Calculated properties

Crystal; Case; Method; Remark; Result
bare copper(111); reaction SiMe3(NMe2) → SiMe3* + NMe2* (SiMe3(NMe2) = (dimethylamino)trimethylsilane), 0.88 nm² periodic slab model; r2SCAN+rVV10; not checked against measurements; ΔE_rxn (separated reactants → adsorbed products) -0.45 eV
the reaction Ti(CH3CH(CH2)CH3)F3* → TiF3* + CH3CH(CH2)CH3* on Al-terminated Al3Ti(110); -; rev-vdW-DF2; this method puts whole depositions too far uphill; reaction energy E_rxn, non-interacting separate adsorbates 0.58 eV
C6* (chain) → CCCC* + C2* on Mo(321); chain-C6: a chain of bare carbon atoms; optB88-vdW//rev-vdW-DF2; not checked against measurements; reaction energy E_rxn, non-interacting separate adsorbates -0.64 eV
amorphous SiO2 surface with 4.1 F atoms per nm²; reaction Mo(CO)6 → Mo(CO)5* + CO, 1.45 nm² periodic slab model; r2SCAN+rVV10; "not checked against measurements; one patch of a glass that a learned potential made; the slab has a lower form"; "ΔE_rxn (separated reactants → adsorbed products) 0.88 eV; reaction energy from the separated reactants to the separated products 1.01 eV; product desorption energy 0.13 eV"